Calculated properties

TbMnO3 (space group P63cm, No. 185) by r2SCAN, by a search for non-collinear orders (remark: 4f moments left out) → net magnetic moment (non-collinear calculation) 0.00 μB per formula unit
MnIr2 (space group Immm) by r2SCAN, by a search for non-collinear orders → net magnetic moment (non-collinear calculation) 0.00 μB per formula unit
delafossite CuFeO2 (space group R-3m) by r2SCAN+U+rVV10, by a search for non-collinear orders → net magnetic moment (non-collinear calculation) 0.00 μB per formula unit
Er2Mn2O7 (space group Fd-3m) by r2SCAN, by a search for non-collinear orders (remark: 4f moments left out) → net magnetic moment (non-collinear calculation) 6.00 μB per formula unit
Ni2SiO4 (space group Fd-3m) by r2SCAN+U, by a search for non-collinear orders → net magnetic moment (non-collinear calculation) 0.00 μB per formula unit